First-principles data

| Compound | Symmetry | System | experiment | Functional | Remark | Result |
|---|---|---|---|---|---|---|
| spinel V3O4 | - | +2.4% biaxial strain parallel to (001) | - | DFT (PBEsol) | - | density of states within about 0.4 eV of the Fermi energy 0.838 states/eV per atom; DOS spin polarization near EF 62.10 %; highest spin moment of any atom 2.035 Bohr magnetons; mean biaxial stress (tension positive) -0.130 GPa |
| HfTi2NbSi8 | Amm2 | +1.5% biaxial strain in the (001) plane | - | DFT-LDA | - | density of states within about 0.4 eV of the Fermi energy 0.351 states/eV per atom |
| TiTa2NbO8 | Immm | +3% uniaxial strain along [100] | - | r2SCAN meta-GGA | - | density of states within about 0.4 eV of the Fermi energy 0.595 states/eV per atom; total energy per atom referenced to zero strain 6.126 meV atom⁻¹; axial stress under uniaxial loading (tensile positive) 5.585 GPa |
| Ru5Si3 | P63/mcm | - | - | DFT-LDA | - | density of states within about 0.4 eV of the Fermi energy 0.729 states/eV per atom |
| cubic CoFe | #221 | - | ordered moment 2.9 μB (for Fe, ordered alloy, neutron diffraction and magnetometer) | DFT (PBE) | doubtful: the cells may differ in a second way, such as a distortion that only some of them made, so their differences needn't come from the stated change | density of states within about 0.4 eV of the Fermi energy 0.702 states/eV per atom; DOS spin polarization near EF -54.40 %; highest spin moment of any atom 2.727 Bohr magnetons |
| tetragonal MnCoGa2 | #139 | uniaxially strained by -2.25% along [001] | - | DFT (PBEsol) | - | density of states within about 0.4 eV of the Fermi energy 0.692 states/eV per atom; highest spin moment of any atom 2.508 Bohr magnetons; total energy per atom referenced to zero strain 1.535 meV atom⁻¹; axial stress under uniaxial loading (tensile positive) -1.445 GPa |
| trigonal TaWSe4 | #164 | - | - | r2SCAN+rVV10 | - | density of states within about 0.4 eV of the Fermi energy 0.338 states/eV per atom |
| linnaeite (Co3S4) | - | uniaxially strained by +1.6% along [001] | - | r2SCAN meta-GGA | - | density of states within about 0.4 eV of the Fermi energy 0.644 states/eV per atom; total energy per atom referenced to zero strain 1.415 meV atom⁻¹; axial stress under uniaxial loading (tensile positive) 2.127 GPa |
| MnFe2Ni3 | Pmma | +1.5% uniaxial strain along [001] | - | DFT (PBE) | - | density of states within about 0.4 eV of the Fermi energy 1.030 states/eV per atom; DOS spin polarization near EF -9.48 %; highest spin moment of any atom 2.652 Bohr magnetons; total energy per atom referenced to zero strain 1.345 meV atom⁻¹; axial stress under uniaxial loading (tensile positive) 2.700 GPa |
| cubic Zr6Co7Al16 | #225 | uniaxially strained by +0.5% along [001] | - | DFT (PBEsol) | - | density of states within about 0.4 eV of the Fermi energy 0.699 states/eV per atom; total energy per atom referenced to zero strain -0.879 meV atom⁻¹; axial stress under uniaxial loading (tensile positive) -0.627 GPa |
| hexagonal Mg2Pd | #180 | - | - | PW91 | - | density of states within about 0.4 eV of the Fermi energy 0.350 states/eV per atom |
| tetragonal La2IrIn8 | #123 | +3.6% biaxial strain parallel to (001) | - | SCAN | - | density of states within about 0.4 eV of the Fermi energy 0.406 states/eV per atom; total energy per atom referenced to zero strain 21.73 meV atom⁻¹; mean biaxial stress (tension positive) 3.737 GPa |
| Hf3Ti2Ga3 | P63/mcm | -1.2% biaxial strain in the (0001) plane | - | r2SCAN meta-GGA | doubtful: the average over energy may be far from the value at the Fermi level itself, and can even change the other way | density of states within about 0.4 eV of the Fermi energy 0.748 states/eV per atom |
| β-pyrochlore KOs2O6 | - | - | - | DFT (PBE) | - | density of states within about 0.4 eV of the Fermi energy 0.584 states/eV per atom |
| cubic HgVAl4Se8 | #216 | - | - | DFT (PBEsol) | - | density of states within about 0.4 eV of the Fermi energy 0.250 states/eV per atom; DOS spin polarization near EF 91.49 %; highest spin moment of any atom 2.430 Bohr magnetons |
| orthorhombic AuFeSe2 | #38 | - | - | RPBE | - | density of states within about 0.4 eV of the Fermi energy 0.546 states/eV per atom; DOS spin polarization near EF -43.63 %; highest spin moment of any atom 2.925 Bohr magnetons |